Calculated properties

1. EuOBr [P4/nmm], +1.6% uniaxial strain along [001]: HSE06+D3(BJ) net spin moment 2.00 μ_B/atom